{"compound": "Ge4HfSn2SiO16", "space_group": "P1, #1", "method": "r2SCAN meta-GGA", "average electron effective mass [m_e]": 0.57}